DFT results

1. Al1 In1 P2 (P-4m2, no. 115), [110] axis strained uniaxially by +1%: hybrid DFT (HSE06) calculated minimum direct energy gap 2.299 eV; vs experiment: Al0.5In0.5P (alloy, F-43m): smallest direct gap = 2.61 eV (film, 6e+17 carriers per cm³, p-type cladding layer in laser structure, photoreflectance)
2. Ge2 Nb1 Sb1 (P3m1, no. 156): DFT-LDA near-Fermi-level density of states (DOS, window half-width ≈ 0.4 eV) 0.546 states/eV per atom